With r2SCAN+rVV10, we obtain for cation-codoped polar orthorhombic ZrO2 containing Ge (6.25% of cation sites) and Ti (6.25% of cation sites) (zero pressure, single Zr28Ge2Ti2O64 SQS realization, lowest switching path found with all atoms free to move independently, 32 f.u.) (remark: the polar phase is strongly distorted) a V_TS per cation of 33.84 Å^3 and a theoretical band-gap energy (at the transition state) of 3.59 eV.

With r²SCAN, we obtain for the Zr_Hf–Si_Hf complex in HfO2 [Pca2_1] (C1-symmetric defect with net charge -1) a ⟨d(Si–O)⟩ over 3 O neighbors of the defect Si of 1.692 angstrom and a total spin moment m_spin of 1 Bohr magnetons.

With RPBE, we obtain for V_O near the interface of orthorhombic HfO2 with its (100) face on amorphous SiO2 (3.0 Å into the orthorhombic HfO2 from interface 1, total charge 0, reaction: among the atoms of the O vacancy + H2, a step that breaks Hf-H and forms Hf-H and Hf-H) (remark: one path at one site in one model; not checked against measurements) an E_FS relative to neutral site + H2(g) of -0.50 eV.

With PBE0-D3(BJ)//ωB97X-D3(BJ), we obtain for the gas-phase silylation Sc(Me-amd)Cp2 + SiH4 → Sc(Me-amd)(SiH3)Cp + CpH (Me-amd: N,N'-dimethylacetamidinate) (remark: not checked against measurements) an enthalpy change of the reaction at 298 K of 172.6 kJ mol⁻¹.

With HSE06, we obtain for cation-codoped polar orthorhombic HfO2 containing Si (3.12% of cation sites) and Ce (3.12% of cation sites) (unstressed, disorder represented by a single Hf30SiCeO64 quasirandom cell) (remark: not checked against measurements; uncertain, as one strain is very soft) an isotropic aggregate bulk modulus, (K_V + K_R)/2 of 170 GPa and a G_H of 92 GPa.

With rev-vdW-DF2, we obtain for an ordered monolayer of the thiol C6H5F9S (R-SH → RS* + ½ H2, R = 1H,1H,2H,2H-perfluorohexyl) on bare (100)-oriented copper surface (areal density 2.25 nm⁻², 1-molecule supercell) (remark: this kind of calculation missed its lab check; without the metal adatoms that real thiolates bind; such tilts were far too large) a tilt angle of the tails relative to the surface normal of 69 deg.

Calculations on Ti_Al–Al_i defect pair in Al3Ti [I4/mmm] (energetically most favorable configuration among those sampled, TiAl3 prototype, Strukturbericht D0_22) with PBEsol + dilute-defect thermodynamics with r2SCAN vibrations (remark: not checked against measurements) yield a base-10 logarithm of the equilibrium number of defects per lattice site at 400 °C in the stoichiometric compound of -24.1, a base-10 logarithm of the equilibrium number of defects per lattice site at 400 °C in off-stoichiometric material with 0.2 at.% excess aluminum of -29.1 and a base-10 logarithm of the equilibrium number of defects per lattice site at 400 °C in off-stoichiometric material with 0.2 at.% excess titanium of -19.2.

Calculations on a single Cr adatom on bare NiAl(110) with RPBE (remark: the same calculation in r2SCAN+rVV10 missed its lab check on metal adatoms) yield an E_ad, free-atom reference (negative for exothermic adsorption) of -2.124 eV.

With ωB97M-V/C-PCM//B3LYP-D4, we obtain for the acidic hydrolysis of Si(SiH3)3–Cl (a cluster model for Si after halogen-based etching) at its Si–Cl bond by H3O⁺ in water (2 additional explicit H₂O, etchant at 1 mol L⁻¹, associative reaction path) (remark: this method missed its lab check; the change with temperature is unreliable; rough, as its top isn't a saddle; probably too high, as the hydronium must stay beside the bond) a base-10 logarithm of the per-bond Eyring rate in s⁻¹ at 80 °C and an etchant concentration of 1 mol L⁻¹ of -2.6 and a base-10 logarithm of the per-bond Eyring rate in s⁻¹ at 160 °C and an etchant concentration of 1 mol L⁻¹ of -1.3.

Calculations on the reaction Ti(CH3CH(CH3)O)4* → Ti(CH3CH(CH3)O)3* + CH3CH(CH3)O* on Si-terminated C54-TiSi2(111) precovered with 7.7 CH3 per nm² (1.82 nm² cell) with RPBE//rev-vdW-DF2 (remark: the surface itself rearranges; the layer rearranges into a higher form than its reference, and a lower one may exist; a lower path, on which other bonds change too, may exist; it binds differently on the clean surface) yield an E_TS(covered) − E_TS(clean), both relative to the gas phase of 3.97 eV.

Calculations on the Nb_Zr–Cl_O complex in monoclinic O2Zr (charge -1, spin 1/2, on the O site with 3 Zr at a mean 2.09 Å, about C1 symmetry, nucleus: Zr with 7 O at 2.11 to 2.31 Å, 3.02 Å from the atom with the most spin) with HSE06 yield a net unpaired spin inside the atomic Voronoi polyhedron of -0.050 electrons, a net s-electron spin within the atom's projector augmented-wave sphere of -0.004 electrons and a d-orbital spin population in the atom's PAW sphere of -0.036 electrons.

With LAK ΔSCF on r2SCAN geometries, we obtain for a Hf atom (bonded to 7 O at 1.97 to 2.34 Å; bonded to the added O; 2.8 Å into the monoclinic HfO2(010) from the electrode's outer plane) at interstitial O (3.8 Å into the monoclinic HfO2(010) from the electrode's outer plane) in a stack of monoclinic HfO2(010) between Mo(110) electrodes with 5.6 more O per nm² (remark: atoms' shifts narrowly missed their lab check; one small model of the interface; includes a wider rearrangement of the stack; atoms move off their sites; a final state screened by an electron from the metal, up to 1 eV under the poorly screened one; the oxide's binding energies are probably too high) an offset of the solid's Fermi-referenced Hf 4f binding energy from the vacuum-referenced Hf 4f ionization energy of gaseous HfF4 of -8.57 eV.

With HSE06, we obtain for the Sn_Si–F_O complex in low quartz (O2Si) (total magnetic moment 1 μB for q = 0 and 0 μB for q = -1, metastable configuration at q = -1) (remark: it has rearranged away from the named sites) a (0/-) thermodynamic transition level above the valence band edge of 4.58 eV and a (0/-) thermodynamic transition level below the conduction band edge of 3.24 eV.

Calculations on an O atom (bonded to 2 In and 1 Ga; to 2 In and 2 Ga without the defect; 2.08 Å from the defect) at interstitial H (charge +1; as a hydroxyl; nearest metals Ga at 2.4 Å, Ga at 2.5 Å, Ga at 2.9 Å, In at 3.0 Å and Ga at 3.1 Å) in amorphous In-Ga oxide (In:Ga = 1:5) with r²SCAN (remark: not checked against measurements; a learned potential made the glass; includes a lasting rearrangement of the glass; without the cell's charged background, about 0.2 eV higher per unit of positive charge; with the core hole its sign may differ) yield an O 1s XPS binding energy shift (initial-state approximation) referenced to the mean of all O sites in the defect-free film of -0.23 eV and an initial-state O 1s core-level binding energy shift relative to the same atom in the defect-free structure of -0.54 eV.

Calculations on polar orthorhombic (Pca21) Hf0.5Zr0.5O2 with Al on 3.12% of the cation sites and P on 3.12% of the cation sites (stress-free, one quasi-random Hf15Zr15AlPO64 cell, uniform polarization reversal through the tetragonal structure) with LDA (remark: not checked against measurements; the tetragonal structure is distorted) yield an energy barrier for polarization reversal of 41.8 meV per formula unit, an energy offset of the reversed-polarization state from the starting state, without dopant migration of 15.5 meV per formula unit and a half of the polarisation reversal 2P_s along the c-axis of 48.5 μC/cm2.

With r2SCAN+rVV10, we obtain for a free-standing (0001) film of 6 cation layers cut from wurtzite (P63mc) GaN (2×2 cell, with 1 × (NH2⁻ added on the positive face and H⁺ added on the negative face) per 35 Å² cell) (remark: not checked against measurements; unsure, as the film's gap is nearly or fully closed in r2SCAN+rVV10; only metastable; rough) a triplet energy relative to the singlet of -0.5 eV.